| Formula | Symmetry | Case | Theory | Remark | Result |
|---|---|---|---|---|---|
| amorphous In-Ga-Zn-O (In:Ga:Zn = 4:1:1) | - | In atom (neighbours O at 2.10, 2.13, 2.14 and 2.15 Å; H at 1.85 Å; nearest metal In at 3.15 Å; 1.85 Å from the defect) at an O vacancy with one H 2.5 Å away (charge -1; as H on metal; the missing O was bonded to 4 In; the metals nearest to the vacant site are In at 1.9 Å, In at 2.0 Å, In at 2.0 Å, In at 2.4 Å and In at 3.7 Å) | HSE06 on r2SCAN geometries | such values missed their lab check, which had only other elements; a learned potential made the glass; the structure isn't a minimum in HSE06; it may ionize in a larger cell; metals trap two of the electrons, and in HSE06 such forms are almost never as stable as charge +1; includes a lasting rearrangement of the glass; the sign means little, as η is near 1 | C_Q (e²qQ/h) of ¹¹⁵In 245 MHz; electric-field-gradient (EFG) asymmetry η 0.94 |
| α-cristobalite SiO2(101) with 4.9 single silanols per nm² | - | band of the Si-O stretch of O bonded to Ru and Si (mixed with the motion of the slab's own bonds; one mode per cell) at the reacting site after the step O-H* + Ru(EtCp)(dmpd) → O-Ru(dmpd)* + EtCpH (dmpd = 2,4-dimethylpentadienyl), 1.6 nm² cell | GGA-PBEsol | not checked against measurements; the product may have lower forms; rough, from few k-points | in-plane IR intensity per cell (x + y) 300 km/mol |
| Re | P63/mmc | free-standing 4.02 nm thick (0001) film, 18 atomic layers, 300 K, current along [11-20] | PBEsol on rescaled r2SCAN geometries | not checked against measurements; a lower magnetic state may have been missed | width-normalised Sharvin conductance GSh/W 54.0 G₀/nm; ballistic conductance normalised to cross-sectional area 1.05 ×10¹⁵ S/m²; ballistic conductance per unit area relative to bulk 0.905; CRTA conductivity divided by the bulk value at identical τ 0.883 |
| O vacancy capturing one H in amorphous Ga-Sn-O (Ga:Sn = 1:1) | - | average over sites | HISS | a learned potential made the glass; not checked against measurements; some of its traps are shallow in r2SCAN, and may ionise in a larger cell; at some sites another trap is over 1 eV lower | (+1/−1) charge transition level below the CBM -0.22 eV; CTL (+1/-1) depth from the CBM, including any downhill hop at each charge -0.39 eV |
| amorphous In2O3 (a-In2O3) | - | In atom (bonded to 5 O; to 6 O without the defect; 2.46 Å from the defect) at an O vacancy holding one H (charge +1; as H on metal; the missing O was bonded to 4 In; nearest metals In at 2.3 Å, In at 2.4 Å, In at 2.5 Å, In at 2.5 Å and In at 3.0 Å) | r²SCAN | such values missed their lab check, which had only other elements; a learned potential made the glass; the sign means little, as η is near 1 | C_Q (e²qQ/h) of ¹¹⁵In -269 MHz; electric-field-gradient (EFG) asymmetry η 0.90 |
| clean Ge(001)-(2×1) surface | - | band of the bend of GeH bonded to three Ge (2 modes per cell) at the reacting site after the step GeH4(g) → GeH3* + H* (at the two atoms of one dimer (bare Ge and bare Ge)), slab model with a cell area of 2.6 nm² | rev-vdW-DF2 | the product may have lower forms | intensity-weighted band center in the harmonic approximation 523 cm^-1 |
| gas-phase reaction of Sn(N(CH3)2)4 with Si2H6 to form Sn(N(CH3)2)3(SiH3) and SiH3N(CH3)2 | - | - | ωB97X-D3(BJ) | - | entropy change from separated reactants to the transition state on the singlet potential energy surface at 298 K and 1 bar -210.9 J/(mol K); change in zero-point energy on going from the free reactants to the singlet transition state 16.5 kJ mol⁻¹ |
| the reaction CH2CH* + O* → C2H2* + OH* on Rh(100) | - | - | r2SCAN+rVV10//rev-vdW-DF2 | not checked against measurements | ΔE_rxn (species adsorbed separately) -0.64 eV |